{"formula": "cubic InPb3", "sg": "Pm-3m", "xc": "r2SCAN", "theoretical VBM–CBM gap [eV]": 0.00}
{"formula": "orthorhombic LiNSr", "sg": "Pnma", "xc": "r2SCAN", "formation energy [eV atom⁻¹]": -0.61}
{"formula": "rhombohedral AsLiTe2", "sg": "R-3m", "xc": "HSE06+D3", "optical dielectric constant": 21.20, "frequency of the softest optical mode at the Brillouin-zone center [cm-1]": -32, "highest zone-centre vibrational frequency including the LO shift [cm-1]": 326}
{"formula": "BiTi2NCl2", "sg": "P2/m", "xc": "PET-MAD, harmonic, on a structure that the potential relaxed and DFT didn't", "lowest Γ-point optical phonon frequency from a machine-learned potential (negative if imaginary) [cm-1]": -6, "ML-potential frequency of the top Gamma-point phonon excluding the LO shift [cm-1]": 547, "lowest vibrational wavenumber among modes that double the unit cell (machine-learned force field, negative when imaginary) [cm-1]": -87, "frequency of the most unstable phonon mode with a machine-learned interatomic potential (negative, or 0 if all modes are stable) [cm-1]": -87, "highest phonon frequency from a machine-learned interatomic potential [cm-1]": 552}
{"formula": "rhombohedral BiCl6Cs2K", "sg": "R-3", "xc": "r2SCAN+rVV10", "static relative permittivity": 8.0}
{"formula": "monoclinic Nb5Pt3", "sg": "C2", "xc": "PBE", "V/N [A^3/atom]": 17.1}
{"formula": "rhombohedral LiN4NaTa2", "sg": "R-3m", "xc": "r2SCAN", "optical dielectric constant": 8.10, "frequency of the softest optical mode at the Brillouin-zone center [cm-1]": 22, "highest zone-centre vibrational frequency including the LO shift [cm-1]": 691, "lowest polar transverse optical phonon frequency ω_TO [cm-1]": 38}
{"formula": "tetragonal AsGaSi2", "sg": "I-42d", "xc": "r2SCAN", "V/N [A^3/atom]": 21.5}
{"formula": "tetragonal CsO2Tl", "sg": "I4/mcm", "xc": "r2SCAN", "magnetic moment per atom [Bohr magnetons per atom]": 0.00}
{"formula": "TiVN2", "sg": "P63/mmc", "xc": "r2SCAN", "magnetic moment per atom [Bohr magnetons per atom]": 0.00}
{"formula": "tetragonal As3KMg4", "sg": "P4/mmm", "xc": "r2SCAN+rVV10", "mass per unit volume [g/cm^3]": 2.99, "E_coh [eV atom⁻¹]": 2.95}
{"formula": "triclinic CsHO7S2", "sg": "P-1", "xc": "at 0 K, the Pockels tensor", "largest component of the clamped Pockels tensor [pm/V]": 0.00, "largest clamped electro-optic figure of merit n³r/ε with ε along the field [pm/V]": 0.00, "maximum clamped electro-optic figure of merit n³r [pm/V]": 0.0}